Calculated properties

an isolated pair of neutral Co and Ni atoms, lowest electronic state found by scalar-relativistic r²SCAN => E(HOMO) at a distance of 0.25 Å -6.32 eV, E(HOMO) at a distance of 0.3 Å -4.17 eV, E(HOMO) at a distance of 0.35 Å -3.12 eV, E(HOMO) at a distance of 0.4 Å -5.97 eV, E(HOMO) at a distance of 0.45 Å -4.71 eV, E(HOMO) at a distance of 0.5 Å -3.19 eV
amorphous In-Zn oxide (In:Zn = 1:5), O atom (bonded to 4 Zn; 2.97 Å from the defect) at interstitial H (charge -1; as H on metal; nearest metals Zn at 1.6 Å, Zn at 1.9 Å, Zn at 2.4 Å, Zn at 2.4 Å and Zn at 2.9 Å) by LAK on r²SCAN geometries (remark: such values missed their lab check; a learned potential made the glass; usually not the lowest form at this charge) => ¹⁷O quadrupolar coupling constant C_Q -1.90 MHz
HfO2 with the monoclinic P21/c crystal structure, film constrained in plane to the (011) net of the polar phase, biaxially strained by +3%, in its own energetically favored orientation by r²SCAN+rVV10 (remark: not checked against measurements) => average low-frequency dielectric constant at constant strain 19.1, static permittivity normal to the film (at fixed strain, with its long axis at about 45° to the film's normal, its twofold axis in the film's plane and the normal within its obtuse angle) 19.8, tr(ε∞)/3 4.76, smallest principal static relative permittivity, strain-clamped 16.2, intermediate principal value of the clamped static dielectric tensor 20.3, largest principal static relative permittivity ε^S 20.7
amorphous ternary oxide containing indium and zinc in a mole ratio of 1 to 3, O atom (bonded to 1 In and 3 Zn; 3.32 Å from the defect) at an O vacancy (charge 0; the missing O was bonded to 2 In and 2 Zn; nearest metals In at 1.7 Å, Zn at 2.3 Å, In at 2.5 Å, Zn at 2.6 Å and Zn at 3.1 Å) by DFT (r2SCAN) (remark: not checked against measurements; a learned potential made the glass; it may ionize in a larger cell; includes a lasting rearrangement of the glass; with the core hole its sign may differ) => initial-state O 1s core-level shift (CLS) from the mean O binding energy in the defect-free film 0.46 eV, initial-state O 1s core-level binding energy shift relative to the same atom in the defect-free structure 0.11 eV
the reaction Ru(dmbd)(CO)3* → Ru(CO)3* + dmbd* on Ru(0001), dmbd: 2,3-dimethylbutadiene by r²SCAN+rVV10//rev-vdW-DF2 (remark: the same calculation in rev-vdW-DF2 missed its lab check; the path may rise further; only an estimate, as no saddle converged) => TS energy vs. gas-phase reactant -3.06 eV
wurtzite GaN, Pd-on-Ga substitution (Pd_Ga) by DFT (r2SCAN) => Bader charge of the Pd atom in charge state +2 0.99 e, Bader charge of the Pd atom in charge state +1 0.89 e, Bader charge of the Pd atom in charge state 0 0.79 e, Bader charge of the Pd atom in charge state -1 0.58 e, Bader charge of the Pd atom in charge state -2 0.27 e
the gas-phase dissociative ionization e⁻ + HfH(vinyl)3 → Hf(vinyl)3 + H⁺ + 2 e⁻ by CCSD(T)//ωB97X-D3(BJ) (remark: not checked against measurements) => Eth (thermochemical, 0 K) 16.94 eV
Re2Sc5C7 in Cmmm, DFT-r2SCAN optimised structure, c0 < a0 < b0 by DFT (PBEsol) => ρ₀λ product along a (constant mean free path approximation) 17.6 ×10⁻¹⁶ Ω m², ρλ along the b axis at constant λ 139 ×10⁻¹⁶ Ω m², c-axis ρ₀λ figure of merit in the constant-mean-free-path approximation 24.9 ×10⁻¹⁶ Ω m², ρ0λ from the directionally averaged conductivity in the constant-mean-free-path approximation 28.8 ×10⁻¹⁶ Ω m²
Si cluster model SiH(SiH3)2-H undergoing Si-H oxidation by H2O2 in water, 3 additional explicit water molecules, 1 M etchant, single-step oxidation, alternative to the lowest pathway found by r²SCAN-D4/SMD//B3LYP-D4 (remark: this method missed its lab check; a closed shell was kept, though an open one is lower) => largest free energy barrier at 25 °C measured from the reactants or any preceding minimum 101.0 kJ mol⁻¹
oxygen vacancy near the a-SiO2/a-InGaZnO4 interface, 1.3 Å into the amorphous InGaZnO4 from interface 1, total charge 0, reaction: the O vacancy + H2 → 2 H on its cations by hybrid DFT (HSE06) (remark: one path at one site in one model; not checked against measurements) => forward activation energy 0.71 eV, backward barrier 0.92 eV, EFS − EIS -0.21 eV
CoSi2 in Fm-3m, suspended (110)-oriented film, 0.75 nm in thickness,, 4 monolayers by DFT (r2SCAN) (remark: not checked against measurements) => formation energy per atom relative to the parent bulk crystal at 0 K 0.404 eV per atom, excess energy per unit nominal surface area at 0 K 1.94 J/m2
amorphous 2:1:2 indium-gallium-zinc oxide, Zn atom (bonded to 4 O; 3.51 Å from the defect) at an O vacancy (charge 0; the missing O was bonded to 2 In and 2 Zn; nearest metals Zn at 1.6 Å, Zn at 1.7 Å, In at 1.9 Å, In at 2.6 Å and Ga at 3.4 Å) by DFT (r2SCAN) (remark: such values missed their lab check; a learned potential made the glass) => electric quadrupole interaction constant C_Q(⁶⁷Zn) 17.3 MHz, electric-field-gradient (EFG) asymmetry η 0.75
V_O near the a-Al2O3/β-Ga2O3(-201) interface, 0.8 Å into the β-Ga2O3 from interface 2, at a site bonded to 3 Ga, Fermi level at the VBM of β-Ga2O3, against O2 molecules by HISS (remark: one site in one model; not checked against measurements) => formation energy (q = +1) 1.41 eV, formation energy (q = 0) 4.87 eV
α-Al2O3 in R-3c, interstitial N atom (N_i), charge 0, spin 1/2, about C1 symmetry, nucleus: Al with 5 O at 1.80 to 2.00 Å and 1 N at 2.04 Å, 2.04 Å from the atom with the most spin by PBEsol on HSE06 geometries => aluminum-27 nuclear quadrupole coupling eQV_zz/h -3.86 MHz, atomic spin population (Voronoi partitioning) 0.031 electrons
the gas-phase dissociative electron attachment e⁻ + WCl(OH) → W(OH) + Cl⁻ by r²SCAN-D4//ωB97X-D3(BJ) (remark: not checked against measurements; a ground state's spin is unsure) => Eth (thermochemical, 0 K) 1.29 eV
crystalline GaAs (F-43m) containing 6.25 Te_As impurities per hundred As sites (1.4×10²¹ cm⁻³), periodic neutral impurities, r2SCAN lattice of the undoped host, spin-orbit coupling neglected by DFT (r2SCAN) (remark: not checked against measurements) => dopant scattering strength for electrons 0.41 eV from the band edge at scattering vector 1.11 Å⁻¹, as rms matrix element times cell volume 12 eV Å³